DFT results

According to scalar-relativistic r2SCAN, the isolated neutral Rb–Hf diatomic system (lowest state found, positive when the dipole vector (− to +) points toward Hf) has a dipole moment (2.4 Å apart) of -6.02 D, a dipole moment (2.6 Å apart) of -6.58 D, a dipole moment (2.8 Å apart) of -6.94 D and a dipole moment (3 Å apart) of -7.29 D.
At the PBE0-D3(BJ) level, gaseous [Sb(OMe)3]2 shows a dipole moment of 0.02 D, a HOMO energy of -7.21 eV, a theoretical HOMO-LUMO gap of 6.41 eV, a zero-point energy of 661.3 kJ/mol, a standard entropy at 298 K of 674 J/(mol K) and a harmonic wavenumber of the strongest infrared band of 489 cm-1.
According to PBE0-D3(BJ), gaseous InMe2(NEtMe) has a dipole moment of 0.77 D, a HOMO energy of -5.63 eV, a theoretical HOMO-LUMO gap of 5.05 eV, a zero-point energy of 473.7 kJ/mol, a standard entropy at 298 K of 466 J/(mol K) and a harmonic wavenumber of the strongest infrared band of 2958 cm-1.
At the PBE0-D3(BJ) level, gaseous SbCl3(OH2) shows a dipole moment of 3.10 D, a HOMO energy of -8.32 eV, a theoretical HOMO-LUMO gap of 6.44 eV, a zero-point energy of 72.6 kJ/mol, a standard entropy at 298 K of 408 J/(mol K) and a harmonic wavenumber of the strongest infrared band of 417 cm-1.
At the scalar-relativistic r2SCAN level, the isolated neutral C–O diatomic system (lowest state found, positive when the dipole vector (− to +) points toward O) shows a dipole moment (0.6 Å apart) of 1.49 D, a dipole moment (0.7 Å apart) of 1.36 D, a dipole moment (0.8 Å apart) of 1.15 D, a dipole moment (0.9 Å apart) of 0.89 D and a dipole moment (1 Å apart) of 0.59 D.
At the PBE0-D3(BJ) level, gaseous TaCl4(O2CH) shows a dipole moment of 1.73 D, a HOMO energy of -9.09 eV, a theoretical HOMO-LUMO gap of 5.48 eV, a zero-point energy of 77.9 kJ/mol, a standard entropy at 298 K of 435 J/(mol K) and a harmonic wavenumber of the strongest infrared band of 374 cm-1.
At the scalar-relativistic r2SCAN level, the isolated neutral Al–Cs diatomic system (lowest state found, positive when the dipole vector (− to +) points toward Cs) shows a dipole moment (0.25 Å apart) of 0.40 D, a dipole moment (0.3 Å apart) of -4.44 D, a dipole moment (0.35 Å apart) of -3.98 D, a dipole moment (0.4 Å apart) of -3.49 D, a dipole moment (0.45 Å apart) of -1.46 D and a dipole moment (0.5 Å apart) of -2.04 D.
At the PBE0-D3(BJ) level, gaseous [InCl2(NH2)]2 shows a dipole moment of 0.00 D, a HOMO energy of -8.92 eV, a theoretical HOMO-LUMO gap of 6.69 eV, a zero-point energy of 155.2 kJ/mol, a standard entropy at 298 K of 489 J/(mol K) and a harmonic wavenumber of the strongest infrared band of 847 cm-1.
According to ωB97M-V without VV10//ωB97X-D3(BJ), gaseous AlH(NCO) (name: hydrido(isocyanato)aluminium) has a dipole moment of 2.33 D.
At the ωB97M-V without VV10//ωB97X-D3(BJ) level, gaseous nOctSH (name: 1-octanethiol) shows a dipole moment of 1.49 D.
According to PBE0-D3(BJ), gaseous WF5(OMe) has a dipole moment of 4.63 D, a HOMO energy of -10.38 eV, a theoretical HOMO-LUMO gap of 6.75 eV, a zero-point energy of 142.5 kJ/mol, a standard entropy at 298 K of 423 J/(mol K) and a harmonic wavenumber of the strongest infrared band of 689 cm-1.
According to scalar-relativistic r2SCAN, the isolated neutral B–Se diatomic system (lowest state found, positive when the dipole vector (− to +) points toward Se) has a dipole moment (0.8 Å apart) of 1.28 D, a dipole moment (0.9 Å apart) of 1.38 D, a dipole moment (1 Å apart) of 1.09 D, a dipole moment (1.1 Å apart) of 0.85 D, a dipole moment (1.2 Å apart) of 0.67 D and a dipole moment (1.3 Å apart) of 0.49 D.
According to PBE0-D3(BJ), gaseous Zr(GeH3)Cl3 has a dipole moment of 0.61 D, a HOMO energy of -7.68 eV, a theoretical HOMO-LUMO gap of 4.83 eV, a zero-point energy of 68.4 kJ/mol, a standard entropy at 298 K of 416 J/(mol K) and a harmonic wavenumber of the strongest infrared band of 764 cm-1.
At the rev-vdW-DF2 level, gaseous Si8H8O12 (SMILES O1[SiH]2O[SiH]3O[SiH]4O[SiH]1O[SiH]1O[SiH](O2)O[SiH](O3)O[SiH](O4)O1) (from the crystal with space group R-3, 1 formula unit per primitive cell) shows a dipole moment of 0.00 D, a lowest harmonic wavenumber of 15 cm-1 and a mean Si-O bond length of 1.636 Å.
At the rev-vdW-DF2 level, gaseous AlC5ClH12O, the monomer of Al2(OtBu)2(Me)2Cl2 (from the crystal with space group P21/c, 2 formula units per primitive cell, hypothetical packing copied from the Ga analogue) shows a dipole moment of 1.27 D.
At the PBE0-D3(BJ) level, gaseous SiF(OH)3 shows a dipole moment of 2.11 D, a HOMO energy of -9.53 eV, a theoretical HOMO-LUMO gap of 8.94 eV, a zero-point energy of 122.2 kJ/mol, a standard entropy at 298 K of 337 J/(mol K) and a harmonic wavenumber of the strongest infrared band of 1011 cm-1.
At the ωB97M-V without VV10//ωB97X-D3(BJ) level, gaseous CoOCl (name: chlorooxocobalt) shows a dipole moment of 0.12 D.
According to scalar-relativistic r2SCAN, the isolated neutral La–Pt diatomic system (lowest state found, positive when the dipole vector (− to +) points toward Pt) has a dipole moment (0.4 Å apart) of -3.68 D, a dipole moment (0.45 Å apart) of -3.15 D, a dipole moment (0.5 Å apart) of -1.19 D, a dipole moment (0.6 Å apart) of -3.12 D, a dipole moment (0.7 Å apart) of -2.35 D and a dipole moment (0.8 Å apart) of 3.44 D.
At the ωB97M-V without VV10//ωB97X-D3(BJ) level, gaseous AsF (name: arsenic monofluoride) shows a dipole moment of 1.78 D.
According to ωB97M-V without VV10//ωB97X-D3(BJ), gaseous ZnH(SH) (name: hydrido(sulfanyl)zinc) has a dipole moment of 1.18 D.
According to PBE0-D3(BJ), gaseous AsEtCl2 has a dipole moment of 2.70 D, a HOMO energy of -7.64 eV, a theoretical HOMO-LUMO gap of 6.22 eV, a zero-point energy of 179.6 kJ/mol, a standard entropy at 298 K of 365 J/(mol K) and a harmonic wavenumber of the strongest infrared band of 384 cm-1.
According to scalar-relativistic r2SCAN, the isolated neutral Sc–Y diatomic system (lowest state found, positive when the dipole vector (− to +) points toward Y) has a dipole moment (1.2 Å apart) of 0.25 D, a dipole moment (1.3 Å apart) of 0.19 D, a dipole moment (1.4 Å apart) of 0.10 D, a dipole moment (1.5 Å apart) of 0.06 D, a dipole moment (1.6 Å apart) of 0.11 D and a dipole moment (1.8 Å apart) of -0.37 D.
According to PBE0-D3(BJ), gaseous dmbd (dmbd: 2,3-dimethylbutadiene) has a dipole moment of 0.00 D, a HOMO energy of -6.67 eV, a theoretical HOMO-LUMO gap of 5.83 eV, a zero-point energy of 373.1 kJ/mol and a standard entropy at 298 K of 329 J/(mol K).
At the ωB97M-V without VV10//ωB97X-D3(BJ) level, gaseous Ti(MeCp)Cl3 (name: trichloro(methylcyclopentadienyl)titanium) shows a dipole moment of 4.90 D.
At the ωB97M-V without VV10//ωB97X-D3(BJ) level, gaseous B2H6 (name: diborane) shows a dipole moment of 0.00 D.
At the scalar-relativistic r2SCAN level, the isolated neutral Ga–In diatomic system (lowest state found, positive when the dipole vector (− to +) points toward In) shows a dipole moment (0.3 Å apart) of -0.99 D, a dipole moment (0.35 Å apart) of 0.56 D, a dipole moment (0.4 Å apart) of -1.88 D, a dipole moment (0.45 Å apart) of -1.64 D, a dipole moment (0.5 Å apart) of -1.00 D and a dipole moment (0.6 Å apart) of -1.75 D.
According to ωB97M-V without VV10//ωB97X-D3(BJ), gaseous ZnF2 (name: zinc difluoride) has a dipole moment of 0.00 D.
At the PBE0-D3(BJ) level, gaseous In(SiMe3)3 shows a dipole moment of 0.06 D, a HOMO energy of -5.82 eV, a theoretical HOMO-LUMO gap of 3.86 eV, a zero-point energy of 874.3 kJ/mol, a standard entropy at 298 K of 746 J/(mol K) and a harmonic wavenumber of the strongest infrared band of 848 cm-1.
According to PBE0-D3(BJ), gaseous SnMe3(OSiH3) has a dipole moment of 2.94 D, a HOMO energy of -7.70 eV, a theoretical HOMO-LUMO gap of 7.16 eV, a zero-point energy of 359.2 kJ/mol, a standard entropy at 298 K of 475 J/(mol K) and a harmonic wavenumber of the strongest infrared band of 1004 cm-1.
At the PBE0-D3(BJ) level, gaseous Rh(Me-amd)(CO)2 (Me-amd: N,N'-dimethylacetamidinate) shows a dipole moment of 3.95 D, a HOMO energy of -5.97 eV, a theoretical HOMO-LUMO gap of 4.67 eV, a zero-point energy of 390.4 kJ/mol and a standard entropy at 298 K of 491 J/(mol K).
According to PBE0-D3(BJ), gaseous [SnI2]2 has a dipole moment of 2.22 D, a HOMO energy of -6.98 eV, a theoretical HOMO-LUMO gap of 4.56 eV, a zero-point energy of 7.0 kJ/mol, a standard entropy at 298 K of 501 J/(mol K) and a harmonic wavenumber of the strongest infrared band of 184 cm-1.
According to ωB97M-V without VV10//ωB97X-D3(BJ), gaseous COI2 (name: diiodooxocarbon) has a dipole moment of 1.37 D.